Calculated properties

Calculations on RbAlSi$_2$O$_6$ (No. 20) with DFT (LDA) yield a calculated least direct gap of 4.82 eV.